Task: estimate the RPA@r2SCAN result for VMo3N4 (P-6m2).
Answer: ΔH_mix relative to MoN (P-6m2) and VN (P-6m2) -13.16 meV atom⁻¹